AsBInP [P3m1, trigonal]; PET-MAD-S 1.6 (machine-learned potential); wavenumber of the lowest-lying optical phonon at the Brillouin zone centre (negative if imaginary) 78.69 cm⁻¹
AgF₄La [R3̄m, rhombohedral]; PBEsol; wavenumber of the lowest-lying optical phonon at the Brillouin zone centre (negative if imaginary) 43.74 cm⁻¹
Ni₃Pd [P2₁/m, monoclinic]; SevenNet-l3i5 (machine-learned potential); wavenumber of the lowest-lying optical phonon at the Brillouin zone centre (negative if imaginary) 101.7 cm⁻¹
In3Ga2As5 [Cm]; PET-OMAD-S (machine-learned potential); wavenumber of the lowest-lying optical phonon at the Brillouin zone centre (negative if imaginary) 46.41 cm⁻¹